Calculated properties

Compound & Space group & System & experiment & Method & Remark & Effective mass of electrons [mₑ] \\
\hline
Mo₂Se₃Te & #156 & -0.75% biaxial strain parallel to (0001) & - & LDA (VWN) & - & 0.49 \\
low cristobalite (SiO₂) & - & P = 5 GPa & SiO2 (amorphous): electron mass = 0.5 m_e (film, tunnelling effective mass, thermally grown thin oxide, Fowler-Nordheim tunnelling) & GGA-PBEsol & - & 0.47 \\
Cs2PtC2 & P-3m1 & -2.25% biaxial strain in the (10-10) plane, other dimensions held & - & GGA-PBE & - & 0.29 \\
MgSn₂GeO₄ & #8 & P = 1 GPa & - & rev-vdW-DF2 & - & 1.72 \\
CdCl2-type NiCl₂ & - & - & - & LDA+U & doubtful & 1.77 \\
Cd₃ZnS₃Se & #6 & +2.25% [010] uniaxial strain, lateral dimensions fixed & - & GLLB-SC & - & 0.15 \\
Ga3B2P5 & R3m & - & - & GGA-PBE & - & 0.35 \\
K2TaNbO6 & P4mm & - & - & WC & - & 0.41 \\